Computed values

Task: estimate the r2SCAN molecular dynamics result for one impact of a neutral 14.3 eV Xe atom on clean Pt(111) (incidence angle 45° from the surface normal, impact parameters 0.94 and 1.90 Å to two top-layer Pt atoms, slab at 0 K) (remark: not checked against measurements; one trajectory, not a mean).
Answer: number of substrate bonds left broken 0.00